Formula & Space group & Case & Functional & Remark & Result \\
\hline
monoclinic intermetallic Ba2AgIn2 & C2/m, #12 & (010) surface, slab thickness = 10.4 Å & HSE & - & density of states N(E) averaged over approximately EF ± 0.2 eV 0.585 states/eV per atom \\
monoclinic iron silicide (Fe3Si4) & C2/m, #12 & (010) surface, slab thickness = 7.2 Å & r2SCAN+rVV10 & - & electron work function 4.68 eV \\
orthorhombic nickel silicide (NiSi) & Pmmn, #59 & (100) surface, slab thickness = 8.8 Å & GGA-PBEsol & - & density of states N(E) averaged over approximately EF ± 0.2 eV 0.400 states/eV per atom \\
Mg3HgSe4 & Pmn21 & Bi substituting for Hg, 1 in 4 & GGA-PBEsol & - & substitution energy E_sub 1.21 eV \\
hexagonal intermetallic Zr2In & P6_3/mmc, #194 & neutral indium vacancy defect (Vac_In), 36-atom simulation cell & r²SCAN & - & density of states N(E) averaged over approximately EF ± 0.4 eV 1.030 states/eV per atom \\
monoclinic SbAsSSe2 & Cm, #8 & - & rev-vdW-DF2 & - & lowest photon energy hν with α ≥ 10 μm⁻¹ 1.108 eV; reflectance R at λ = 589 nm 59.51 %; optical constant n at 589 nm 5.562; extinction coefficient at 589 nm 3.449; optical constant n at 193 nm 0.927; extinction coefficient at 193 nm 1.454 \\
tetragonal intermetallic LaPd2Ga2 & P4/nmm, #129 & (100) surface, slab thickness = 4.4 Å & r²SCAN & - & γ_surf 1.13 J/m² \\
monoclinic tin platinum oxide (SnPtO4) & C2/m, #12 & 2D form, 3 layers thick & HSE06+D3 & - & calculated minimum vertical band gap 3.882 eV \\
rock-salt YSb & - & (001) surface, slab thickness = 18.4 Å & PET-OMat-S (machine-learned potential) & - & γ_surf 0.52 J/m² \\
monoclinic cadmium mercury selenide (CdHg2Se3) & Cc, #9 & - & BLYP+D3 & doubtful: it includes the strain energy of another functional's geometry & E_f -0.43 eV per atom \\
rhombohedral Sr3SeF3 & R-3, #148 & chlorine at the fluorine position (Cl_F), substitution level 1/12 & B3LYP & - & calculated widest DOS gap near the Fermi level EF 2.353 eV; calculated energy of the lowest unoccupied state relative to the highest occupied state 1.843 eV \\
tetragonal rhodium silicide (Rh3Si) & I4/mcm, #140 & (101) surface, slab thickness = 6.5 Å & HSEsol & - & electron work function 5.02 eV \\
PdAuSnSb & P3m1 & (11-20) surface, 8.4 Å film & r²SCAN & - & γ_surf 0.75 J/m² \\
monoclinic copper chromium gallium oxide (Cu2CrGaO4) & C2/m, #12 & nickel at the copper position (Ni_Cu), substitution level 1/8 & r²SCAN & - & unit-cell parameter a 5.103 Å; b-axis length 2.970 Å; length of lattice vector c 11.43 Å; ⟨d⟩ from the doped site to its 2 NNs 1.855 Å; relative change in mean atomic volume -0.270 % \\
TaTi3Rh4Cu16 & P-43m & - & GGA-PBEsol & - & volume 12.3 Å³/atom \\
cubic intermetallic Nb6PdGa & Pm-3, #200 & neutral palladium-on-gallium antisite (Pd_Ga), supercell size: 32 atoms, reference: pure elements & r2SCAN+rVV10 & - & formation energy -0.07 eV \\
Ag2PbGeS4 & Ama2 & neutral Ge-on-Pb antisite, 32-atom cell, from the pure elements & LDA & - & formation energy 0.76 eV \\
orthorhombic Cd2Hg2SeTe3 & Amm2, #38 & neutral selenium-on-mercury antisite (Se_Hg), 32-atom simulation cell & HSE & - & calculated widest DOS gap near the Fermi level EF 0.890 eV; calculated energy of the lowest unoccupied state relative to the highest occupied state 0.890 eV \\
monoclinic intermetallic In3Ga2Sn2 & C2/m, #12 & (100) surface, slab thickness = 10.2 Å & GGA-PBEsol & - & γ_surf 0.53 J/m² \\
AcFI2 & - & bromine at the iodine position (Br_I) in a sheet, substitution level 1/18 & GGA-PBEsol & - & CBM depth below vacuum 3.29 eV \\
intermetallic NbPd2 & - & film with its surfaces parallel to the (110) planes, thickness of about 9 Å, with substitution of the outermost Nb by Ta & GGA-PBEsol & - & density of states N(E) averaged over approximately EF ± 0.2 eV 0.772 states/eV per atom \\
NbTa8 & I4/mmm & - & BEEF-vdW & - & volume 18.3 Å³/atom \\
tetragonal copper arsenide (Cu4As) & I4/m, #87 & (110) surface, slab thickness = 8.2 Å & N12 & - & electron work function 4.79 eV \\
rhombohedral intermetallic Pt3Zn2 & R-3m, #166 & (10-11) surface, slab thickness = 9.7 Å & r²SCAN & - & calculated bandgap 0.00 eV \\